First-principles data

| Crystal | System | Functional | Remark | Hf 4f7/2 binding energy (referenced to the vacuum level of the adsorbate-free surface, calibrated to one measured line) [eV] |
|---|---|---|---|---|
| amorphous HfO2 with 6.7 OH per nm² | surface Hf atom (bonded to 7 O, and to Cl of the adsorbate; 3.3 Å below the adsorbate-free surface's top heavy atom) beside intact adsorbed SiMe2Cl2, coverage 0.84 per nm² | HSE06 ΔSCF on r²SCAN+rVV10 geometries | its lab check passed, but had no case like this; one small patch, and a learned potential made the glass; its calibration, in a metal, may not carry over; at best metastable, as a reacted form is lower; a bond of the surface opens; less sure for a transition metal in a compound | 20.94 |